When the (331) cubic Ir1 Sr2 surface in Fm-3m, no. 225 is calculated with DFT-PBE, the specific surface energy is 0.5 J m⁻².
When rhombohedral Co1 Rb1 S2 in R-3m, no. 166 is calculated with r²SCAN+rVV10, the density ρ is 4.54 g/cm^3, the energy above the lowest-energy combination of other phases is 70 meV/atom and the cohesion energy is 3.77 eV atom⁻¹.
When WS2 containing 10^18.4 P atoms/cm³, grown at 650 °C and anion richness 0.3 (0 = anion-poor, 1 = anion-rich) is calculated with VASP (PBEsol), the log10 of the p-type carrier density in 1/cm³ is 17.86 and the supersaturation Δμ is 0.0994 eV.
We ran DFT-r2SCAN on L21 ScPt2In and found that its formation enthalpy is -1.0 eV atom⁻¹.
When Pt(substrate)/Co3/Rh1/Zn1 strained by −2% is calculated with spin-polarised PBEsol, the work function is 4.54 eV and the ideal work of separation of the cap layer is 4.89 J m⁻².
When the (01-12) surface of Ca3Al2Si6 in P-3m1 is calculated with DFT-r2SCAN, the specific surface energy is 0.7 J m⁻².
We ran DFT-r2SCAN on the (001) orthorhombic Ge1 K1 Rh1 surface in Pnma, no. 62 and found that its E_vac − E_F is 3.0 eV.
When Cd3Sb4O12F2 in R-3m is calculated with DFT-r2SCAN, the total magnetic moment per atom is 0.0 Bohr magnetons per atom.
When hexagonal Cu1 Si1 Tm1 in P63/mmc, no. 194 is calculated with DFT-r2SCAN, the density ρ is 8.13 g/cm^3, the energy above the lowest-energy combination of other phases is -56 meV/atom and the N(E_F) is 0.33 per eV per atom.
When rhombohedral zinc silicofluoride in R-3, no. 148 is calculated with HSE06+D3, the formation enthalpy is -3.0 eV atom⁻¹.
When monoclinic Co1 Fe1 P4 in P21/c, no. 14 is calculated with DFT-r2SCAN, the cell volume per atom is 13 Å^3/atom.
When orthorhombic Cd1 Cl4 Li2 in Imma, no. 74 is calculated with DFT-r2SCAN, the electronic dielectric permittivity ε_el (r2SCAN meta-GGA) is 2.91.
When cubic Ru1 Th1 in Pm-3m, no. 221 is calculated with DFT-PBE, the formation enthalpy is -0.3 eV atom⁻¹. In the lab, Ru1 Th1 (orthorhombic, Cmcm) shows a formation enthalpy of -121.8 kJ/mol, or -0.6312 eV/atom (298 K).
We ran DFT-r2SCAN on hexagonal B6 Nb2 Zr1 in P6/mmm, no. 191 and found that its cell volume per atom is 10 Å^3/atom.
We ran r²SCAN+rVV10 on tetragonal ordered Ba0.2Ca0.8Te in I4/m, no. 87 and found that its cell volume per atom is 34 Å^3/atom.
We ran DFT-r2SCAN on orthorhombic S3 Sn1 Sr1 in Pnma, no. 62 and found that its cell volume per atom is 23 Å^3/atom.